With HSE, we obtain for the (1 0 0) facet of Co₂RhNb₂ [P4/mbm, #127] (film thickness 10.1 Å) a calculated bandgap of 0.00 eV.
Calculations on Al₂Zn₂Au₅ [C2/m, #12] with vdW-DF2 yield a calculated bandgap of 0.00 eV.
Calculations on the (11-20) surface of Ca2Au2PSb [P3m1] (6.7 Å film) with HSE12s yield a calculated bandgap of 1.59 eV.
Calculations on the (001) surface of Mg3Pd3Ga2 [Cmcm] (13.1 Å film) with HSE yield a calculated bandgap of 0.00 eV.
Calculations on the (101̄0) facet of Mn₂Ge [P6₃/mmc, #194] (film thickness 10.7 Å) with HSE yield a calculated bandgap of 0.00 eV.
Calculations on CoRhNb₂ [P4/mmm, #123] with r²SCAN yield a calculated bandgap of 0.00 eV.
Calculations on ZnCs₂Cl₅ [P4/mmm, #123] with LDA yield a calculated bandgap of 0.00 eV.
With MVS, we obtain for ZnCu₃ [Pm3̄m, #221] a calculated bandgap of 0.00 eV.